DFT results

Within DFT-PBE, a SnSiGe₂(11-20) slab [R3m] (8.4 Å film, hydrogen-capped) is found to have a calculated energy band gap of 0.95 eV.
Sb₂O₂BrI [P4mm] was studied in RPBE+D3, where its calculated energy band gap equals 1.09 eV.
a CsHClF(010) slab [Ima2] (3.4 Å film) was studied in hybrid DFT (HSE06), where its calculated energy band gap equals 6.16 eV.
Within DFT (r2SCAN), the (110) facet of gallium arsenide (GaAs) (8.1 Å film) is found to have a calculated energy band gap of 1.37 eV. In experiments on bulk GaAs (F-43m), the band gap is 1.43 eV (bulk).